Calculated properties

Compound, Case, Theory, Remark, Adsorption energy (negative if bound) [eV]
"H₂Se adsorption complex on OH-covered amorphous SiO₂, with 4.1 OH groups/nm²", "molecular adsorption, coverage 0.69 nm⁻²", RPBE-D3//r2SCAN+rVV10, "the same calculation in r2SCAN+rVV10 missed its lab check; one small patch, and a learned potential made the glass; the surface is metastable, as it has a lower form", -0.50